| Compound | Symmetry | System | Theory | Density of states within about 0.4 eV of the Fermi level [states/eV per atom] |
|---|---|---|---|---|
| V12Al3Sn | Pmmm | neutral V vacancy (site 1 of 5), 32-atom cell | LDA | 1.279 |